Calculated properties

Q: What does r²SCAN give for MnFe6Ga6 (Immm)?
A: The calculated density is 7.53 g/cm^3, the energy relative to competing phases is -11 meV per atom, the cohesive energy E_c is 3.86 eV per atom and the density of states at the Fermi level is 0.33 per eV per atom.

Q: What does r2SCAN+rVV10 give for Si2Sb2Te (P2_1/c)?
A: The calculated density is 4.83 g/cm^3, the energy relative to competing phases is 103 meV per atom, the cohesive energy E_c is 3.49 eV per atom and the density of states at the Fermi level is 0.19 per eV per atom.

Task: estimate the r2SCAN+U result for DyNiPtO4 (P-1).
Answer: calculated density 9.87 g/cm^3, energy relative to competing phases 189 meV per atom and density of states at the Fermi level 0.07 per eV per atom

Q: What does r²SCAN give for Be3Al2C3 (R-3m)?
A: The calculated density is 2.74 g/cm^3, the energy relative to competing phases is 51 meV per atom and the cohesive energy E_c is 5.39 eV per atom.

Task: estimate the r²SCAN result for Ca2Ga(CN2)2N (P2_1/m).
Answer: calculated density 2.92 g/cm^3 and cohesive energy E_c 5.51 eV per atom

Task: estimate the r2SCAN+rVV10 result for Mg5Se3S2 (C2/m).
Answer: calculated density 3.66 g/cm^3, energy relative to competing phases 12 meV per atom and cohesive energy E_c 3.89 eV per atom

Task: estimate the r2SCAN+rVV10 result for NdFeTe3 (Pnma).
Answer: calculated density 7.27 g/cm^3, energy relative to competing phases 96 meV per atom and density of states at the Fermi level 0.31 per eV per atom

Q: What does r2SCAN+rVV10 give for CrAs (Fm-3m)?
A: The calculated density is 6.26 g/cm^3, the cohesive energy E_c is 3.69 eV per atom and the density of states at the Fermi level is 0.337 per eV per atom.
In experiments on CrAs (B31 (MnP type), Pnma), the density is 6.81 g/cm³.

Q: What does r2SCAN+rVV10 give for CoZnPF (P4/nmm)?
A: The calculated density is 4.84 g/cm^3, the energy relative to competing phases is 220 meV per atom, the cohesive energy E_c is 3.81 eV per atom and the density of states at the Fermi level is 0.53 per eV per atom.

Task: estimate the r2SCAN+U result for Mn3SiO8 (Pmc2_1).
Answer: calculated density 4.63 g/cm^3 and energy relative to competing phases 62 meV per atom

Task: estimate the r²SCAN result for Pd8Pb (I4/mmm).
Answer: calculated density 12.43 g/cm^3, energy relative to competing phases 5 meV per atom, cohesive energy E_c 4.09 eV per atom and density of states at the Fermi level 1.13 per eV per atom

Task: estimate the r²SCAN result for Ta5WAs3 (Pnnm).
Answer: calculated density 14.47 g/cm^3, energy relative to competing phases 130 meV per atom, cohesive energy E_c 6.61 eV per atom and density of states at the Fermi level 0.50 per eV per atom

Task: estimate the r²SCAN result for NaAuHfO3 (C2/m).
Answer: calculated density 8.94 g/cm^3, energy relative to competing phases 54 meV per atom and cohesive energy E_c 5.59 eV per atom

Task: estimate the r2SCAN+rVV10 result for ZnBeTe2 (Pna21).
Answer: calculated density 5.46 g/cm^3, energy relative to competing phases 10 meV per atom and cohesive energy E_c 3.13 eV per atom

Q: What does r2SCAN+rVV10 give for Cu2ZnSnO4 (C2/c)?
A: The calculated density is 6.36 g/cm^3, the energy relative to competing phases is 48 meV per atom and the cohesive energy E_c is 4.40 eV per atom.

Task: estimate the r²SCAN result for LiP (P2_1/c).
Answer: calculated density 2.01 g/cm^3, energy relative to competing phases -8 meV per atom and cohesive energy E_c 3.09 eV per atom
In experiments on it, the density is 2.022 g/cm³ (LiAs type, single crystal, X-ray density, X-ray diffraction).

Q: What does r²SCAN give for Hf3V2C2 (I4/mmm)?
A: The calculated density is 10.54 g/cm^3, the cohesive energy E_c is 6.83 eV per atom and the density of states at the Fermi level is 0.49 per eV per atom.

Q: What does r2SCAN+U give for Ru2VO4F2 (Pmn2_1)?
A: The calculated density is 5.99 g/cm^3, the energy relative to competing phases is 71 meV per atom and the density of states at the Fermi level is 0.23 per eV per atom.

Task: estimate the r2SCAN+rVV10 result for CuSeS3 (P2_1).
Answer: calculated density 3.97 g/cm^3, energy relative to competing phases 38 meV per atom, cohesive energy E_c 3.30 eV per atom and density of states at the Fermi level 0.31 per eV per atom

Q: What does r²SCAN give for Sr6Ni3O11 (Immm)?
A: The calculated density is 5.49 g/cm^3, the energy relative to competing phases is 15 meV per atom, the cohesive energy E_c is 5.08 eV per atom and the density of states at the Fermi level is 0.16 per eV per atom.

Q: What does r2SCAN+rVV10 give for V3Te2 (I4/mmm)?
A: The calculated density is 6.83 g/cm^3, the energy relative to competing phases is 247 meV per atom, the cohesive energy E_c is 4.22 eV per atom and the density of states at the Fermi level is 0.42 per eV per atom.

Task: estimate the r2SCAN+rVV10 result for MoH2F8 (Cmc2_1).
Answer: calculated density 3.28 g/cm^3, energy relative to competing phases 9 meV per atom and cohesive energy E_c 3.94 eV per atom

Q: What does r2SCAN+rVV10 give for LaSbTe3 (P21/m)?
A: The calculated density is 6.64 g/cm^3, the energy relative to competing phases is 29 meV per atom, the cohesive energy E_c is 3.91 eV per atom and the density of states at the Fermi level is 0.18 per eV per atom.

Task: estimate the r2SCAN+rVV10 result for RuSe2 (Pnnm) (spin-restricted).
Answer: calculated density 7.87 g/cm^3 and cohesive energy E_c 4.56 eV per atom
In the lab, RuSe2 (Pa-3) shows a cohesive energy of 4.59 eV per atom (heats of formation). In the lab, RuSe2 (pyrite, Pa-3) shows a density of 8.25 g/cm³.

Task: estimate the r²SCAN result for Hf3N4 (C2/m).
Answer: calculated density 11.77 g/cm^3 and cohesive energy E_c 7.31 eV per atom
In the lab, Hf3N4 (cubic (c-Hf3N4), I-43d) shows a density of 13.06 g/cm³.

Task: estimate the r2SCAN+rVV10 result for Pt4CuSb3 (R-3m).
Answer: calculated density 13.37 g/cm^3, energy relative to competing phases 20 meV per atom, cohesive energy E_c 4.98 eV per atom and density of states at the Fermi level 0.43 per eV per atom

Task: estimate the r²SCAN result for Ti2AuGa (Pmmn) (no spin).
Answer: calculated density 9.36 g/cm^3, cohesive energy E_c 4.36 eV per atom and density of states at the Fermi level 0.898 per eV per atom

Task: estimate the r2SCAN+rVV10 result for CuMoTe2S6 (P1).
Answer: calculated density 4.17 g/cm^3, energy relative to competing phases 50 meV per atom and density of states at the Fermi level 0.14 per eV per atom

Task: estimate the r2SCAN+rVV10 result for Cr2ZrGeS6 (Fdd2).
Answer: calculated density 3.87 g/cm^3, energy relative to competing phases 55 meV per atom and cohesive energy E_c 4.67 eV per atom

Task: estimate the r²SCAN result for SrGa2Si4 (Cmc2_1) (spin-restricted).
Answer: calculated density 3.89 g/cm^3, cohesive energy E_c 3.97 eV per atom and density of states at the Fermi level 0.03 per eV per atom

Q: What does r²SCAN give for Ca3RuInP4 (Cmc2_1)?
A: The calculated density is 3.78 g/cm^3, the energy relative to competing phases is 77 meV per atom, the cohesive energy E_c is 4.17 eV per atom and the density of states at the Fermi level is 0.15 per eV per atom.

Q: What does r²SCAN give for Ho3Ta5Os8 (Pm-3m)?
A: The calculated density is 17.93 g/cm^3, the energy relative to competing phases is 88 meV per atom and the density of states at the Fermi level is 0.33 per eV per atom.